First-principles data

Compound	Symmetry	Case	Functional	Result
ordered Sn0.5Ge0.5S0.5Se0.5	P21/m	(001) plane strained biaxially by -1%	r2SCAN+rVV10	a-axis lattice constant 4.400 Å; cell parameter along the b axis 3.859 Å; cell parameter along the c axis 11.27 Å; mass per unit volume 5.249 g cm⁻³; mean nearest-neighbor separation 2.520 Å; minimum first-shell distance around Ge 2.432 Å
Eu2Co3RuSi4	C222	+1% uniaxial deformation along [010]	DFT (PBEsol)	a-axis lattice constant 5.560 Å; cell parameter along the b axis 9.969 Å; cell parameter along the c axis 5.561 Å; mass per unit volume 7.480 g cm⁻³; mean nearest-neighbor separation 2.422 Å; minimum first-shell distance around Ru 2.324 Å